Simulation summary

CaFeNiSi2 [I-4m2], -2% biaxial strain in the (001) plane / rSCAN / calculated energy gap: 0.00 eV